DFT results

crystal  symmetry  system  functional  remark  result
zinc-blende ZnSe  F-43m  vacancy of Zn, charge -2, atom: Zn with 4 Se at 2.38 to 2.49 Å, 3.9 Å from the defect  HSE06 ΔSCF on r2SCAN geometries  such values missed their lab check, which had only other elements  Zn 2p core-level shift relative to the perfect crystal -0.81 eV
a-In-Zn-O (cation ratio In:Zn = 1:1)  -  Zn atom (neighbours O at 1.99, 2.01, 2.03 and 2.08 Å; nearest metal Zn at 2.96 Å; 2.26 Å from the defect) at interstitial H (charge +1; as a hydroxyl; nearest metals Zn at 2.3 Å, Zn at 2.3 Å, Zn at 2.6 Å, In at 2.6 Å and In at 2.8 Å)  HSE06 ΔSCF on r2SCAN geometries  not checked against measurements; a learned potential made the glass; without the cell's charged background, about 0.2 eV higher per unit of positive charge  XPS chemical shift ΔE_b of the Zn 2p level relative to its mean in the defect-free film 0.46 eV
amorphous mixed oxide of indium, gallium and zinc in the atomic proportions 3:1:1  -  Zn atom (neighbours O at 2.11, 2.14, 2.15, 2.23 and 2.26 Å; H at 1.80 Å; nearest metal Zn at 3.10 Å; 1.8 Å from the defect) at an O vacancy holding one H (charge -1; as H on metal; the missing O was bonded to 2 In, 1 Ga and 1 Zn; nearest metals Zn at 2.0 Å, Ga at 2.1 Å, In at 2.3 Å, In at 2.5 Å and In at 3.2 Å)  HSE06 ΔSCF on r2SCAN geometries  not checked against measurements; a learned potential made the glass; it may ionize in a larger cell; metals trap two of the electrons, and in HSE06 such forms are almost never as stable as charge +1; without the cell's charged background, about 0.2 eV higher per unit of positive charge  XPS chemical shift ΔE_b of the Zn 2p level relative to its mean in the defect-free film -0.05 eV
a-In-Zn-O (cation ratio In:Zn = 1:5)  -  Zn atom (neighbours O at 1.94, 1.97 and 2.01 Å; H at 1.63 Å; nearest metal Zn at 2.86 Å; 1.63 Å from the defect) at an O vacancy holding two H (charge 0; as two H on metals; the missing O was bonded to 2 In and 2 Zn; nearest metals Zn at 2.1 Å, Zn at 2.1 Å, In at 2.2 Å, In at 2.8 Å and Zn at 3.2 Å)  LAK ΔSCF on r2SCAN geometries  not checked against measurements; a learned potential made the glass  XPS chemical shift ΔE_b of the Zn 2p level relative to its mean in the defect-free film 0.02 eV
amorphous Ga-Zn oxide (Ga:Zn = 1:1)  -  Zn atom (with a share of the trapped electrons; neighbours O at 1.92, 2.05 and 2.29 Å; nearest metal Ga at 2.33 Å; 4.18 Å from the defect) at interstitial H (charge -1; as a hydroxyl; nearest metals Zn at 2.4 Å, Zn at 2.4 Å, Zn at 2.5 Å, Zn at 2.6 Å and Ga at 2.7 Å)  LAK ΔSCF on r2SCAN geometries  not checked against measurements; a learned potential made the glass; metals trap two of the electrons; includes a lasting rearrangement of the glass; without the cell's charged background, about 0.2 eV higher per unit of positive charge  XPS chemical shift ΔE_b of the Zn 2p level relative to its mean in the defect-free film -0.13 eV
a-Ga-Zn-O (cation ratio Ga:Zn = 1:2)  -  Zn atom (with a share of the trapped electrons; neighbours O at 1.96, 1.99 and 2.07 Å; nearest metal Ga at 2.55 Å; 1.65 Å from the defect) at an O vacancy (charge 0; the missing O was bonded to 1 Ga and 3 Zn; nearest metals Ga at 1.4 Å, Zn at 1.6 Å, Zn at 2.2 Å, Zn at 2.3 Å and Zn at 3.2 Å)  LAK ΔSCF on r2SCAN geometries  not checked against measurements; a learned potential made the glass  XPS chemical shift ΔE_b of the Zn 2p level relative to its mean in the defect-free film -0.48 eV
amorphous In-Zn oxide (In:Zn = 1:2)  -  Zn atom (with a share of the trapped electrons; neighbours O at 1.96, 2.04 and 2.17 Å; nearest metal Zn at 2.48 Å; 4.04 Å from the defect) at interstitial H (charge -1; as a hydroxyl; nearest metals Zn at 2.5 Å, Zn at 2.6 Å, Zn at 2.6 Å, In at 2.7 Å and In at 2.7 Å)  LAK ΔSCF on r2SCAN geometries  not checked against measurements; a learned potential made the glass; it may ionize in a larger cell; metals trap two of the electrons, and in HSE06 such forms are almost never as stable as charge +1; includes a lasting rearrangement of the glass; without the cell's charged background, about 0.2 eV higher per unit of positive charge  XPS chemical shift ΔE_b of the Zn 2p level relative to its mean in the defect-free film -0.09 eV
amorphous In-Ga-Zn oxide (In:Ga:Zn = 1:3:6)  -  Zn atom (neighbours O at 1.93, 1.98 and 2.00 Å; H at 1.62 Å; nearest metal Zn at 2.72 Å; 1.62 Å from the defect) at an O vacancy holding one H (charge -1; as H on metal; the missing O was bonded to 1 Ga and 3 Zn; nearest metals Zn at 1.9 Å, Zn at 2.0 Å, Ga at 2.1 Å, Zn at 2.7 Å and Ga at 2.8 Å)  HSE06 ΔSCF on r2SCAN geometries  not checked against measurements; a learned potential made the glass; metals trap two of the electrons, and in HSE06 such forms are almost never as stable as charge +1; without the cell's charged background, about 0.2 eV higher per unit of positive charge  XPS chemical shift ΔE_b of the Zn 2p level relative to its mean in the defect-free film 0.11 eV